DFT results

r2SCAN+rVV10 gives a surface Ti atom (bonded to 3 O, and to 3 F and Mo of the adsorbate; 1.0 Å above the adsorbate-free surface's top heavy atom) beside intact adsorbed MoF6 on TiN(111), with a full layer of O in the places of the next N, and H on one O in three (coverage 1.08 per nm²) (remark: an idealized termination; may be in another magnetic state; a bond of the surface opens) a minimum Ti–O bond length of 1.89 angstrom, a maximum Ti–O bond length of 2.15 angstrom, a distance from Ti to the nearest F atom of the adsorbate of 2.01 angstrom, a d_max(Ti–F_ads) of 2.04 angstrom and a surface–adsorbate Ti–Mo bond length of 2.53 angstrom.

r2SCAN+rVV10 gives a surface Ti atom (bonded to 5 O, and to Cl of the adsorbate; 0.7 Å below the adsorbate-free surface's top heavy atom; one of 2 alike) beside reacted MoOCl4 (split into Cl3MoO (on O and Ti) and Cl (on Ti)) on bare, unpassivated (101) surface of the anatase polymorph of TiO2 (areal coverage of 0.86 per square nanometer) (remark: other products may be lower) a minimum Ti–O bond length of 1.82 angstrom, a maximum Ti–O bond length of 2.09 angstrom and a surface–adsorbate Ti–Cl bond length of 2.57 angstrom.